Calculated properties

- RhCo (space group P2/m): PET-OMat-S (machine-learned potential) volume 12.6 Å³ per atom
- Cs2Te3(100) surface (space group Immm, #71), film 8.8 angstroms in thickness: HSEsol calculated band gap 1.23 eV